Calculated properties

A complex of an O vacancy and a Sr-for-Hf substitution (VO–SrHf) in monoclinic HfO2 [P21/c] (charge +1, spin 1/2, on the O site with 3 Hf at a mean 2.08 Å, about C1 symmetry, nucleus: Hf with 7 O at 2.05 to 2.19 Å, 2.06 Å from the atom with the most spin) was studied in DFT-HSE06 (remark: this charge is never the stable one; the isotropic part lacks core polarization), where its hafnium-177 hyperfine interaction tensor eigenvalue closest to zero equals -23.9 MHz, its ¹⁷⁷Hf principal hyperfine coupling constant (middle by magnitude) equals -25.7 MHz and its ¹⁷⁷Hf principal hyperfine coupling constant (largest in magnitude) equals -26.6 MHz.

Sc on Hf's site next to Y on Zr's site in HfZrO4 [Pc] (polar orthorhombic phase, Hf and Zr in alternate (001) planes, charge -1, spin 1/2, about C1 symmetry, nucleus: Hf with 7 O at 2.04 to 2.22 Å, 2.17 Å from the atom with the most spin) was studied in DFT-HSE06 (remark: this charge is never the stable one; the isotropic part lacks core polarization), where its hafnium-177 hyperfine interaction tensor eigenvalue closest to zero equals -17.9 MHz, its ¹⁷⁷Hf principal hyperfine coupling constant (middle by magnitude) equals -19.2 MHz and its ¹⁷⁷Hf principal hyperfine coupling constant (largest in magnitude) equals -20.6 MHz.